DFT results

PBEsol+DMFT run on Ti2Pt3Zn [C2/m], (100) surface, 4.1 Å film finished: largest paramagnetic-state d-shell local moment at long times = 0.243 μB, max. d-shell μ_inst = 1.596 μB, quasiparticle mass enhancement 1/Z = 1.181